{"compound": "orthorhombic Fe5Ni6Cu", "space_group": "Cmmm", "method": "PBEsol", "net magnetic moment μ [μ_B/atom]": 1.37}
{"compound": "Mn3Ga2Al2", "system": "(100)-oriented film, ≈8-Å-thick layer with the outermost Al substituted by In, indices in the ordered crystal's lattice basis", "method": "PBEsol", "net magnetic moment μ [μ_B/atom]": 1.07}
{"compound": "tetragonal Mn5ZnGa4", "space_group": "P4/mmm", "method": "PBEsol", "net magnetic moment μ [μ_B/atom]": 1.22}
{"compound": "monoclinic CoCr2Se4", "space_group": "C2/m", "method": "PBEsol", "net magnetic moment μ [μ_B/atom]": 0.99}
{"compound": "orthorhombic Cs2CuMnI3Cl3", "space_group": "Fmm2", "method": "LDA+U", "net magnetic moment μ [μ_B/atom]": 0.40}
{"compound": "rhombohedral PtNi3", "space_group": "R-3m", "method": "r2SCAN", "net magnetic moment μ [μ_B/atom]": 0.72, "expt.": "Ni0.75Pt0.25 (alloy): saturation moment per atom 0.44 μB"}
{"compound": "tetragonal Ni3Cu(1 1 0)", "space_group": "P4/mmm", "system": "5.2 Å thin film", "method": "vdW-DF-cx", "net magnetic moment μ [μ_B/atom]": 0.48}
{"compound": "monoclinic Fe2Co5Ni2Pd3", "space_group": "C2/m", "method": "PBEsol", "net magnetic moment μ [μ_B/atom]": 1.37}
{"compound": "Mn3V3Si2", "space_group": "Pn-3m", "method": "WC", "remark": "doubtful", "net magnetic moment μ [μ_B/atom]": 0.19}
{"compound": "tetragonal Fe2PtPdNi2", "space_group": "P4/mmm", "method": "HISS", "remark": "doubtful: the cells may be in different spin or electronic states, so their differences needn't come from the stated change", "net magnetic moment μ [μ_B/atom]": 1.50}
{"compound": "tetragonal FeZn2(0 0 1)", "space_group": "I41/amd", "system": "5.4 Å thin film", "method": "HSE06", "net magnetic moment μ [μ_B/atom]": 0.90}
{"compound": "rhombohedral V2S3(10-11)", "space_group": "R-3c", "system": "7.0 Å thin film", "method": "PBEsol", "remark": "doubtful", "net magnetic moment μ [μ_B/atom]": 0.13}
{"compound": "NiAu", "system": "(001) film, about 14 Å thick", "method": "optB86b-vdW", "net magnetic moment μ [μ_B/atom]": 0.24}
{"compound": "monoclinic Ru3Pt2Ni(0 1 0)", "space_group": "Cm", "system": "6.8 Å thin film", "method": "PBEsol", "net magnetic moment μ [μ_B/atom]": 0.22}
{"compound": "rhombohedral MgSc2MnO6(11-20)", "space_group": "R-3", "system": "7.9 Å thin film", "method": "r2SCAN", "net magnetic moment μ [μ_B/atom]": 0.30}
{"compound": "orthorhombic MnB(0 0 1)", "space_group": "Cmcm", "system": "4.4 Å thin film", "method": "r2SCAN", "net magnetic moment μ [μ_B/atom]": 1.21}
{"compound": "MnFe2Ge", "system": "(110) film, about 8 Å thick", "method": "PBEsol", "net magnetic moment μ [μ_B/atom]": 1.64}
{"compound": "CoPt2Ni", "space_group": "I4/mmm", "system": "(100) surface, 7.5 Å film", "method": "r2SCAN", "net magnetic moment μ [μ_B/atom]": 1.00}
{"compound": "Fe13Ge3", "space_group": "Pm-3m", "method": "r2SCAN", "net magnetic moment μ [μ_B/atom]": 2.08}
{"compound": "TbOCl", "space_group": "P4/nmm", "method": "r2SCAN", "net magnetic moment μ [μ_B/atom]": 2.00}
{"compound": "CrWN2", "space_group": "R3m", "method": "r2SCAN+rVV10", "remark": "not the ground state", "net magnetic moment μ [μ_B/atom]": 0.74}
{"compound": "Pr2Pt2In", "system": "(100) film, about 8 Å thick", "method": "PBEsol", "net magnetic moment μ [μ_B/atom]": 0.91}
{"compound": "hexagonal CoV", "space_group": "P63/mmc", "method": "r2SCAN", "net magnetic moment μ [μ_B/atom]": 0.31}
{"compound": "trigonal Cr2InCl6(10-11)", "space_group": "P-31m", "system": "12.7 Å thin film", "method": "HSE06", "net magnetic moment μ [μ_B/atom]": 0.78}